First-principles data

Compound & Space group & Case & Theory & Remark & Result \\
\hline
In2NAs & P3m1 & - & DFT (r2SCAN) & - & crystallographic density Dx 6.155 g/cm^3; average nearest-neighbour interatomic distance 2.297 Å; lattice parameter a 3.889 Å; lattice parameter c 6.563 Å; average N-site bond length (4 nearest neighbors) 2.276 Å \\
Pt₃RhCa₂ & R-3m & [1-100], [0001] shear strain component = +4.5% & r2SCAN+rVV10 & - & DOS within ~0.2 eV of EF 0.389 states/eV per atom \\
AlNi₂Pd & P4/mmm & P = 7.5 GPa & DFT (PBEsol) & - & lowest optical phonon frequency at Γ (imaginary shown as negative) 167.2 cm⁻¹ \\
GeSn₉ & R3m & - & SCAN & - & DOS within ~0.2 eV of EF 0.080 states/eV per atom \\
TlLi₂AsI₆ & R-3 & - & hybrid DFT (HSE06) & - & lowest optical phonon frequency at Γ (imaginary shown as negative) 25.57 cm⁻¹ \\
FePd2Al3 & P-3m1 & - & DFT (PBEsol) & not the ground state & computed band gap 0.00 eV \\
CaGa2Se2Te2 & Cccm & - & DFT (PBEsol) & doubtful & total (electronic + ionic) dielectric constant 15.5 \\
PbAlLa₂ & Amm2 & - & TPSS & - & DOS within ~0.2 eV of EF 1.052 states/eV per atom; average Fermi velocity 2.263 10⁵ m/s \\
Sr₄SbAs & P4/mmm & - & hybrid DFT (HSE06) & - & bulk elastic modulus 32 GPa \\
AuKSe & Pnma & - & DFT (r2SCAN) & - & crystallographic density Dx 5.334 g/cm^3; average nearest-neighbour interatomic distance 2.721 Å; lattice parameter a 10.35 Å; b 6.350 Å; lattice parameter c 5.972 Å; mean Se–neighbor distance (2 nearest neighbors) 2.444 Å \\
Au₂Ca₂PSb & P3m1 & P = 2 GPa & HSEsol+SOC & - & atomic volume 21.7 A^3/atom \\
Cu2SnSb2 & R-3m & - & DFT (r2SCAN) & - & atomic volume 21.1 A^3/atom \\